Simulation summary

low-density amorphous structure of InGaZnO₄ at 5.24 grams per cubic centimetre, In atom (bonded to 5 O; to 6 O without the defect; 3.53 Å from the defect) at interstitial H (charge -1; as H on metal; nearest metals In at 1.7 Å, Ga at 2.7 Å, Zn at 3.0 Å, Zn at 3.3 Å and Ga at 3.5 Å)
functional: r²SCAN
remark: such values missed their lab check, which had only other elements; a learned potential made the glass; usually not the lowest form at this charge
¹¹⁵In quadrupolar coupling constant C_Q: -193 MHz
ηQ: 0.79

In-Ga-Zn oxide (amorphous, 2:1:2 metal atomic ratio), In atom (neighbours O at 2.18, 2.28, 2.34, 2.39, 2.40 and 2.46 Å; H at 1.90 Å; nearest metal Ga at 3.04 Å; 1.9 Å from the defect) at interstitial H (charge -1; as H on metal; nearest metals In at 1.9 Å, In at 2.0 Å, Zn at 3.1 Å, Zn at 3.2 Å and In at 3.3 Å)
functional: HSE06 on r2SCAN geometries
remark: such values missed their lab check, which had only other elements; a learned potential made the glass; the structure isn't a minimum in HSE06; usually not the lowest form at this charge
¹¹⁵In quadrupolar coupling constant C_Q: 163 MHz
ηQ: 0.67

amorphous InGaO_x (In/Ga = 3/1), In atom (neighbours O at 2.15, 2.17, 2.17, 2.19, 2.19 and 2.23 Å; nearest metal In at 3.19 Å; 2.63 Å from the defect) at interstitial H (charge +1; as a hydroxyl; nearest metals In at 2.6 Å, In at 2.6 Å, Ga at 2.8 Å, In at 2.8 Å and In at 3.2 Å)
functional: HSE06 on r2SCAN geometries
remark: such values missed their lab check, which had only other elements; a learned potential made the glass; includes a lasting rearrangement of the glass
¹¹⁵In quadrupolar coupling constant C_Q: 154 MHz
ηQ: 0.47

In₂O₃ with an amorphous structure, In atom (bonded to 5 O; 2.94 Å from the defect) at interstitial H (charge +1; as a hydroxyl; nearest metals In at 2.6 Å, In at 2.7 Å, In at 2.8 Å, In at 2.9 Å and In at 3.1 Å)
functional: LAK on r2SCAN geometries
remark: such values missed their lab check, which had only other elements; a learned potential made the glass
¹¹⁵In quadrupolar coupling constant C_Q: 260 MHz